With DD-PBE0 on HSE06 geometries, we obtain for Ni on Si's site in 3C-SiC (F-43m) (3C polytype, charge +1, spin 1/2, about C3v symmetry, nucleus: Ni with 4 C at 1.92 to 1.93 Å, part of the defect and with the most spin) (remark: not checked against measurements) a nickel-61 quadrupolar coupling constant C_Q of -41.3 MHz.